formula, space group, method, result, experiment
monoclinic FePd2Pt2, Cm, r²SCAN, theoretical density 14.91 g/cm³; average nearest-neighbor distance ⟨d_NN⟩ 2.719 Å; lattice parameter a 8.669 Å; lattice constant b 3.898 Å; length of lattice vector c 6.132 Å; lattice angle β of the conventional cell 134.9 degrees, -
monoclinic Ag2CuAl, C2/m, r²SCAN, theoretical density 8.387 g/cm³; average nearest-neighbor distance ⟨d_NN⟩ 2.769 Å; mean interatomic distance between aluminum and its 12 nearest neighbouring atoms 2.778 Å, -
triclinic CuAgHgSnS2Se2, P1, r²SCAN, theoretical density 6.030 g/cm³; average nearest-neighbor distance ⟨d_NN⟩ 2.434 Å; lattice parameter a 7.143 Å; lattice constant b 7.189 Å; length of lattice vector c 8.106 Å; mean interatomic distance between copper and its 4 nearest neighbouring atoms 2.379 Å, -
trigonal ordered RbAl0.25In0.75BiH, P3m1, HSE06, theoretical density 5.247 g/cm³; average nearest-neighbor distance ⟨d_NN⟩ 2.310 Å; lattice parameter a 9.348 Å; length of lattice vector c 6.496 Å; mean In NN distance 1.833 Å; mean Al NN distance 1.650 Å, -
monoclinic Ti3Co2Ni, C2/c, r²SCAN, theoretical density 6.696 g/cm³; average nearest-neighbor distance ⟨d_NN⟩ 2.446 Å; lattice parameter a 4.942 Å; lattice constant b 13.56 Å; length of lattice vector c 4.949 Å; lattice angle β of the conventional cell 106.7 degrees, -
monoclinic Mg2Pd3AuZn10, Cm, r²SCAN, theoretical density 8.325 g/cm³; average nearest-neighbor distance ⟨d_NN⟩ 2.611 Å; lattice parameter a 10.37 Å; lattice constant b 8.497 Å; length of lattice vector c 5.743 Å; lattice angle β of the conventional cell 106.2 degrees, -
orthorhombic Ta3NbPt5, Imm2, r²SCAN, theoretical density 18.23 g/cm³; average nearest-neighbor distance ⟨d_NN⟩ 2.780 Å; lattice parameter a 3.854 Å; lattice constant b 8.749 Å; length of lattice vector c 8.707 Å; mean interatomic distance between tantalum and its 12 nearest neighbouring atoms 2.861 Å, -
monoclinic Li2TlAsSe3S, Cm, PBEsol, theoretical density 4.943 g/cm³; average nearest-neighbor distance ⟨d_NN⟩ 2.442 Å; lattice parameter a 8.089 Å; lattice constant b 9.740 Å; length of lattice vector c 6.222 Å; lattice angle β of the conventional cell 129.6 degrees, -
Pt6Zn2Pb3Sb, Pm, r²SCAN, theoretical density 14.21 g/cm³; average nearest-neighbor distance ⟨d_NN⟩ 2.659 Å; lattice parameter a 6.969 Å; lattice constant b 5.539 Å; length of lattice vector c 6.984 Å; lattice angle β of the conventional cell 117.6 degrees, -
hexagonal ScPd6PbGe, P-6, r²SCAN, theoretical density 10.73 g/cm³; average nearest-neighbor distance ⟨d_NN⟩ 2.650 Å; lattice parameter a 7.422 Å; length of lattice vector c 3.124 Å; mean interatomic distance between germanium and its 11 nearest neighbouring atoms 2.756 Å; mean interatomic distance between lead and its 11 nearest neighbouring atoms 2.902 Å, -
triclinic AlGa2Se3, P-1, r2SCAN+D3(BJ), theoretical density 4.513 g/cm³; average nearest-neighbor distance ⟨d_NN⟩ 2.431 Å; lattice parameter a 6.519 Å; lattice constant b 6.519 Å; length of lattice vector c 8.351 Å; mean interatomic distance between gallium and its 4 nearest neighbouring atoms 2.469 Å, -
orthorhombic MoCu2Ru2Ni3, Pmm2, r²SCAN, theoretical density 10.17 g/cm³; average nearest-neighbor distance ⟨d_NN⟩ 2.534 Å; lattice parameter a 2.577 Å; lattice constant b 8.314 Å; length of lattice vector c 4.584 Å; mean interatomic distance between ruthenium and its 12 nearest neighbouring atoms 2.598 Å, -
Lu6Zn5Si, Cmmm, r²SCAN, theoretical density 9.457 g/cm³; average nearest-neighbor distance ⟨d_NN⟩ 2.934 Å; lattice parameter a 4.871 Å; lattice constant b 14.70 Å; length of lattice vector c 6.890 Å; mean interatomic distance between lutetium and its 8 nearest neighbouring atoms 2.990 Å, -
monoclinic ZrSn3Te7S, Pm, rev-vdW-DF2, theoretical density 6.157 g/cm³; average nearest-neighbor distance ⟨d_NN⟩ 2.880 Å; lattice parameter a 9.142 Å; lattice constant b 4.060 Å; length of lattice vector c 10.14 Å; lattice angle β of the conventional cell 100.3 degrees, -
NbV4Ru, Amm2, r²SCAN, theoretical density 7.857 g/cm³; average nearest-neighbor distance ⟨d_NN⟩ 2.569 Å; lattice parameter a 3.019 Å; lattice constant b 4.345 Å; length of lattice vector c 12.82 Å; mean interatomic distance between niobium and its 8 nearest neighbouring atoms 2.661 Å, -
orthorhombic ordered Sc4Sn1.5Ge0.5N, Amm2, r²SCAN, theoretical density 4.865 g/cm³; average nearest-neighbor distance ⟨d_NN⟩ 2.434 Å; lattice parameter a 6.141 Å; lattice constant b 6.140 Å; length of lattice vector c 14.78 Å; mean interatomic distance between tin and its 9 nearest neighbouring atoms 3.058 Å, -
tetragonal ordered Ta0.75Nb0.25Sn2, P422, r²SCAN, theoretical density 9.822 g/cm³; average nearest-neighbor distance ⟨d_NN⟩ 2.896 Å; lattice parameter a 6.945 Å; length of lattice vector c 5.558 Å; mean interatomic distance between tantalum and its 10 nearest neighbouring atoms 2.921 Å; mean interatomic distance between niobium and its 10 nearest neighbouring atoms 2.924 Å, -
tetragonal PbCrO4, I4_1/a, HSE06, theoretical density 6.315 g/cm³; average nearest-neighbor distance ⟨d_NN⟩ 1.801 Å; lattice parameter a 5.219 Å; length of lattice vector c 12.48 Å; mean interatomic distance between lead and its 8 nearest neighbouring atoms 2.644 Å, PbCrO4 (P21/c): density 6.123 g/cm³
orthorhombic AgInTe2, Pna2_1, HSE06, theoretical density 5.798 g/cm³; average nearest-neighbor distance ⟨d_NN⟩ 2.802 Å; lattice parameter a 7.898 Å; lattice constant b 9.203 Å; length of lattice vector c 7.531 Å; mean interatomic distance between tellurium and its 4 nearest neighbouring atoms 2.812 Å, "AgInTe2 (chalcopyrite, I-42d): density 6.12 g/cm³ (X-ray)"
tetragonal La2PoTe, P4/mmm, r²SCAN, theoretical density 7.191 g/cm³; average nearest-neighbor distance ⟨d_NN⟩ 3.286 Å; mean interatomic distance between polonium and its 6 nearest neighbouring atoms 3.286 Å; mean interatomic distance between tellurium and its 6 nearest neighbouring atoms 3.286 Å, -
triclinic ordered SrPb2O2Br1.5Cl0.5, P1, r2SCAN+rVV10, theoretical density 6.363 g/cm³; average nearest-neighbor distance ⟨d_NN⟩ 2.496 Å; lattice parameter a 7.013 Å; lattice constant b 7.070 Å; length of lattice vector c 7.898 Å; mean interatomic distance between chlorine and its 2 nearest neighbouring atoms 2.873 Å, -
AgBiSb2Te4, I4/mmm, r²SCAN, theoretical density 7.286 g/cm³; average nearest-neighbor distance ⟨d_NN⟩ 3.060 Å; lattice parameter a 6.293 Å; length of lattice vector c 12.32 Å; mean interatomic distance between antimony and its 6 nearest neighbouring atoms 3.125 Å; mean interatomic distance between bismuth and its 6 nearest neighbouring atoms 3.150 Å, -
monoclinic SrCa2Cu3O6, C2/m, r²SCAN, theoretical density 5.170 g/cm³; average nearest-neighbor distance ⟨d_NN⟩ 2.065 Å; lattice parameter a 8.544 Å; lattice constant b 5.459 Å; length of lattice vector c 6.338 Å; lattice angle β of the conventional cell 99.13 degrees, -
monoclinic ordered AgGaS0.5Se1.5, C2, r²SCAN, theoretical density 5.426 g/cm³; average nearest-neighbor distance ⟨d_NN⟩ 2.400 Å; lattice parameter a 12.29 Å; lattice constant b 6.006 Å; length of lattice vector c 5.881 Å; lattice angle β of the conventional cell 118.4 degrees, -